{"formula": "(11-20)-oriented C2SiV surface", "sg": "R3m, No. 160", "case": "d_slab = 7.7 Å", "xc": "DFT-LDA", "density of states within about 0.2 eV of the Fermi energy [states/eV per atom]": 0.414}
{"formula": "HfO8Si2Sn", "sg": "I-4m2, No. 119", "case": "B_Si (site 1 of 2), B doping level: 12.5%", "xc": "GGA-PBE", "unit cell dimension a [Å]": 6.622, "lattice constant c [Å]": 5.995, "mean distance between the dopant and its 4 nearest neighbours [Å]": 1.497, "ΔV/V (per-atom volumes) [%]": -0.939}
{"formula": "(100)-oriented orthorhombic ruthenium diboride surface", "case": "d_slab = 5.7 Å", "xc": "GGA-PBEsol", "density of states within about 0.2 eV of the Fermi energy [states/eV per atom]": 0.365}
{"formula": "CsO2Rb", "sg": "Imm2, No. 44", "xc": "r²SCAN", "me* [m_0]": 0.62}
{"formula": "(11-20)-oriented CGeSi2 surface", "sg": "P3m1, No. 156", "case": "d_slab = 5.2 Å", "xc": "r²SCAN", "density of states within about 0.2 eV of the Fermi energy [states/eV per atom]": 0.133}
{"formula": "alpha-SnS", "sg": "Pnma", "case": "sheet, 1 layer", "xc": "r²SCAN", "E_vac − E_CBM [eV]": 2.96, "expt.": "SnS (Pnma): electron affinity 3.65 eV (single crystal, 300 K, XPS and IPES)"}
{"formula": "Al2Rh", "sg": "P4/mmm, No. 123", "case": "neutral V_Rh, supercell of 24 atoms, under aluminum-rich conditions", "xc": "r²SCAN", "defect formation enthalpy ΔHf [eV]": 0.84}
{"formula": "CsO4Se", "sg": "I41/amd, No. 141", "xc": "r²SCAN", "volume [A^3/atom]": 20.1}
{"formula": "C4GeSi7", "sg": "P3m1, No. 156", "case": "neutral V_Si (site 6 of 7), calculated in a cell of 36 atoms", "xc": "optB88-vdW", "density of states within about 0.4 eV of the Fermi energy [states/eV per atom]": 0.145}
{"formula": "AlAs2In4P2Sb", "sg": "C2, No. 5", "xc": "PBE+D3(BJ)", "volume [A^3/atom]": 27.1}
{"formula": "Ge5Si3", "sg": "P3m1, No. 156", "case": "neutral H_i, supercell of 32 atoms, under germanium-rich conditions", "xc": "PET-OMat-S (machine-learned potential)", "defect formation enthalpy ΔHf [eV]": 1.16}
{"formula": "GeN8Si4Sn", "sg": "R3m, No. 160", "xc": "WC", "computed largest gap near EF [eV]": 2.086, "computed occupied-unoccupied gap [eV]": 2.086}
{"formula": "(100)-oriented Al8Co3 surface", "sg": "C2/m, No. 12", "case": "d_slab = 12.1 Å", "xc": "DFT-LDA", "computed band gap [eV]": 0.00}
{"formula": "MgCd3O4", "sg": "Cmc21", "xc": "GGA-PBEsol", "E_f [eV atom⁻¹]": -1.42}
{"formula": "(11-20)-oriented Ge2Se3Sn surface", "sg": "P3m1, No. 156", "case": "d_slab = 8.0 Å", "xc": "GGA-PBEsol", "E_vac − E_CBM [eV]": 4.11}
{"formula": "FeB-type TiSi", "sg": "Pnma", "xc": "DFT-LDA", "remark": "doubtful: it includes the strain energy of another functional's geometry", "E_f [eV atom⁻¹]": -0.84, "expt.": "formation enthalpy -0.853 eV/atom (298 K)"}